Calculated properties

| Formula | Space group | Method | Remark | Mixing energy relative to Bi2Sb2Se3Te3 and As2Sb2Se3Te3 in the Cm structure [meV atom⁻¹] |
|---|---|---|---|---|
| BiAsSb2Se3Te3 | Pm | r²SCAN+rVV10 | doubtful: it includes the strain energy of another functional's geometry | 3.040 |